DFT results

ωB97X-D3(BJ) predicts that gaseous TiH2F2 (name: difluorodihydridotitanium) has a Ti–H distance (center to ligand) of 1.678 Å, a Ti–F distance (center to ligand) of 1.743 Å, an angle subtended at Ti by two F atoms of 116 deg, a F-Ti-H bond angle of 108 deg and an angle subtended at Ti by two H atoms of 107 deg.
ωB97X-D3(BJ) gives the gas-phase ligand exchange Ti(N(CH3)2)4 + AlH3 → TiH(N(CH3)2)3 + AlH2(N(CH3)2) an interatomic distance R(Ti-H) of the newly created bond in the first product of 1.73 Å, a Mayer bond order of the first product's new titanium–hydrogen bond of 0.92, a q_Hirshfeld(Ti) in product 1 of 0.43 e, a length of the newly formed Al–N bond in the second product of 1.77 Å, a Mayer bond order of the second product's new aluminum–nitrogen bond of 1.20 and a net charge on Al in the second product from Hirshfeld population analysis of 0.49 e.
ωB97X-D3(BJ) predicts that TiCl4 + SiH2Cl2 → TiHCl3 + SiHCl3 (gas-phase ligand exchange) has an interatomic distance R(Ti-H) of the newly created bond in the first product of 1.65 Å, a Mayer bond order of the first product's new titanium–hydrogen bond of 0.97, a q_Hirshfeld(Ti) in product 1 of 0.44 e, a length of the newly formed Si–Cl bond in the second product of 2.03 Å, a Mayer bond order of the second product's new silicon–chlorine bond of 1.22 and a net charge on Si in the second product from Hirshfeld population analysis of 0.35 e.
ωB97X-D3(BJ) gives the gas-phase ligand exchange TiCpCl3 + AlH3 → TiHCpCl2 + AlH2Cl an interatomic distance R(Ti-H) of the newly created bond in the first product of 1.65 Å, a Mayer bond order of the first product's new titanium–hydrogen bond of 0.93, a q_Hirshfeld(Ti) in product 1 of 0.33 e, a length of the newly formed Al–Cl bond in the second product of 2.10 Å, a Mayer bond order of the second product's new aluminum–chlorine bond of 1.18 and a net charge on Al in the second product from Hirshfeld population analysis of 0.52 e.